Calculated properties

* Ba5Bi2O2 (P4/mmm): r2SCAN+rVV10 net magnetic moment μ 0.0 Bohr magnetons per atom
* tetragonal TiMn2Rh (P4/mmm): DFT (r2SCAN) (remark: the magnetic order is undecided) net magnetic moment μ 0.6 Bohr magnetons per atom
* monoclinic CaCuZnMnSe4 (Pc): DFT (r2SCAN) net magnetic moment μ 0.5 Bohr magnetons per atom
* orthorhombic La6Fe2Ga (Immm): DFT (r2SCAN) net magnetic moment μ 0.0 Bohr magnetons per atom